Simulation summary

Hacac adsorbed on Al/Cu-terminated η2-CuAl(001) (axes b < c < a) (Hacac: acetylacetone (enol)) was studied in rev-vdW-DF2 (remark: this method missed its lab check), where its chemisorption or physisorption energy (negative if bound) equals -2.40 eV and its formation energy (gas-phase references: CH$_{4}$, H$_{2}$O, H$_{2}$) equals 2.90 eV.